DFT results

[r2SCAN-L] Cr₃N (#187), fixed Co₃N cell: density of electronic states g(E) within roughly 0.2 eV on either side of the Fermi level = 1.263 states/eV per atom, mean Fermi velocity ⟨v_F⟩ = 2.100 10⁵ m/s
[r2SCAN+D3(BJ)] PbHfSe₃Te (#156), +2.4% biaxial strain in (0001), no Poisson relaxation: density of electronic states g(E) within roughly 0.2 eV on either side of the Fermi level = 0.164 states/eV per atom, strain energy per atom = 11.07 meV/atom, mean in-plane normal stress in the tension-positive convention = 2.531 GPa
[r2SCAN] Ta₄Hf (#12): density of electronic states g(E) within roughly 0.2 eV on either side of the Fermi level = 1.412 states/eV per atom
[r2SCAN+rVV10] Cr₃N₂ (#166): density of electronic states g(E) within roughly 0.2 eV on either side of the Fermi level = 0.689 states/eV per atom, degree of spin polarisation around E_F = 63.30 %, maximum local spin moment = 2.451 μ_B
[LDA (VWN)] SrLaAuIn (F-43m): density of electronic states g(E) within roughly 0.2 eV on either side of the Fermi level = 0.770 states/eV per atom, mean Fermi velocity ⟨v_F⟩ = 4.200 10⁵ m/s
[MS-PBEl] ScPd5Si (P4/mmm): density of electronic states g(E) within roughly 0.2 eV on either side of the Fermi level = 0.187 states/eV per atom
[HSE06] Ni₆Ge₂Si (#174) (remark: doubtful: it relaxed to a cell whose proportions differ from the given one's by over 8%): density of electronic states g(E) within roughly 0.2 eV on either side of the Fermi level = 0.188 states/eV per atom
[r2SCAN] GaVTa (#74), -1% biaxial strain parallel to (100): density of electronic states g(E) within roughly 0.2 eV on either side of the Fermi level = 0.662 states/eV per atom, strain energy per atom = 3.359 meV/atom, mean in-plane normal stress in the tension-positive convention = -3.698 GPa